First-principles data

MgSc3Au2 (P4/mmm), (101) surface, 13.0 Å film by HSE → computed energy band gap 0.00 eV
LaRuIrP2 (P4/nmm), (100) surface, 6.3 Å thick film by HSE → computed energy band gap 0.00 eV
PtBi2 (Pnnm), (100) surface, 11.2 Å thick film by HISS+SOC → computed energy band gap 0.00 eV; vs measured: bulk PtBi2 (β, Pa-3): band gap = 0 eV (a metal, no gap)
CdHg2S3 (Cc), (010) surface, 18.6 Å thick film by HISS+SOC → computed energy band gap 1.70 eV
Rb2AgBiCl6 (I4/m), (100) surface, 3.7 Å thick film by LDA → computed energy band gap 0.22 eV
CaPtAl2 (R3m), (11-20) surface, 4.3 Å film by HSE → computed energy band gap 0.00 eV
PbBrI (Pnma), (001) surface, 10.6 Å thick film by HSE → computed energy band gap 3.05 eV
Co3NiCu3 (Imm2), (010) surface, 5.2 Å thick film by GGA-PBEsol → computed energy band gap 0.00 eV